NiAl(110)/WSi₂N₄ monolayer was studied in r2SCAN+rVV10, where its unrelaxed work of separation W_sep equals 0.327 J/m², its monolayer–substrate separation equals 3.61 angstrom, its work function Φ of the contact equals 4.90 eV and its vacuum-level shift ΔE_vac upon sheet adsorption equals -0.399 eV.
Within r2SCAN+rVV10 with HSE06 band edges, I4/mmm TiAl3(001) on Fm-3m K2PtCl6(110) (remark: this method failed a lab check: a barrier's change between two metals on one substrate) is found to have an n-type Schottky barrier height of 0.312 eV and a p-type Schottky barrier height of 2.61 eV.
Within r2SCAN+rVV10, the CdO(100)/trigonal SiO₂(011̄1) interface is found to have an ideal work of separation of 1.34 J/m², a shortest distance across the interface of 1.61 angstrom and an interface dipole potential step ΔV of -1.57 eV.
BaCaGeS₄ in #11 was studied in HSE06, where its computed energy gap equals 3.4 eV.